Calculated properties

formula  space group  case  method  remark  isotropic ¹⁹F hyperfine coupling a [MHz]  axial ¹⁹F hyperfine coupling b (A∥ = a + 2b) [MHz]
monoclinic zirconia  #14  aluminum–fluorine defect pair (AlZr–FO), charge +1, spin 1/2, on the O site with 3 Zr at a mean 2.09 Å, about C1 symmetry, nucleus: F with 2 Zr at 2.22 to 2.23 Å and 1 Al at 2.38 Å, part of the defect, 2.64 Å from the atom with the most spin  PBEsol on HSE06 geometries  a lower, rearranged state exists; in a test radical the isotropic part was over 25% off the all-electron value  -0.84  8.46
θ-Al2O3  C2/m  F on O's site next to F on O's site, charge +1, spin 1/2, on the O site with 3 Al at a mean 1.83 Å and the O site with 3 Al at a mean 1.79 Å, about C1 symmetry, nucleus: F with 3 Al at 1.84 to 1.98 Å, part of the defect, 1.9 Å from the atom with the most spin  HSE06  this charge is never the stable one; in a test radical the isotropic part was over 25% off the all-electron value  1619  120
monoclinic hafnium oxide  #14  niobium–fluorine defect pair (Nb_Hf–F_i), charge -1, spin 1/2, about C1 symmetry, nucleus: F with 2 Hf at 2.14 to 2.25 Å, 4 O at 2.26 to 2.46 Å and 1 Nb at 2.50 Å, part of the defect, 2.5 Å from the atom with the most spin  HSE06  in a test radical the isotropic part was over 25% off the all-electron value  4.83  5.16
4H-SiC  P63mc  B on Si's site next to F on C's site, 4H polytype, charge +1, spin 1/2, on the hexagonal site of Si and the quasi-cubic site of C, about C1 symmetry, nucleus: F with 2 Si at 1.83 to 1.85 Å, part of the defect, 2.57 Å from the atom with the most spin  r2SCAN on HSE06 geometries  this charge is never the stable one; in a test radical the isotropic part was over 25% off the all-electron value  1425  53.3